{"compound": "non-crystalline InGaZnO4 formed by cooling at 3 kelvin per picosecond", "system": "O atom (neighbours Ga at 1.82 Å (which has 3 O), Ga at 1.89 Å (4 O), Zn at 2.18 Å (4 O); 2.22 Å from the defect) at an O vacancy holding one H (charge 0; as H on metal; the missing O was bonded to 1 In, 1 Ga and 1 Zn; nearest metals Zn at 1.7 Å, In at 2.0 Å, Ga at 2.4 Å, Ga at 3.4 Å and Ga at 3.6 Å)", "method": "LAK on r2SCAN geometries", "remark": "not checked against measurements; a learned potential made the glass; this form is never the stable one in HSE06", "isotropic ¹⁷O hyperfine coupling [MHz]": -38.4, "principal ¹⁷O hyperfine value (smallest in size) [MHz]": -22.9, "principal ¹⁷O hyperfine value (middle in size) [MHz]": -23.4, "principal ¹⁷O hyperfine value (largest in size) [MHz]": -68.9}